Simulation summary

MgIn2Se4 (R-3m); r2SCAN+rVV10; ΔHf -0.91 eV/atom
KAgV₂Te₂O₁₂ (#9), temperature: 300, mass of: K, mass: 107.9; Boltzmann equation in the hybrid HSE06, with K's mass set to 107.9; wave-like tunneling fraction of κL at 300 K from the HSE06 Boltzmann transport equation with one element's atomic mass altered 55.69 %; HSE06-BTE ratio of four-phonon to total scattering for heat-conducting modes at T = 300 K, with the mass of one atomic species altered 12.3 %; phonon mean free path at 50% cumulative lattice thermal conductivity at 300 K (BTE, HSE06, one element's mass changed) 1.4 nm; a-axis lattice thermal conductivity at 300 K (BTE, HSE06, atomic mass of one element modified) 1.08 W/mK; b-axis lattice thermal conductivity κ_lat at 300 K with mass substitution on one element (HSE06, phonon BTE) 1.33 W/mK; c-axis κL at 300 K (HSE06, phonon BTE, one element's mass modified) 1.26 W/mK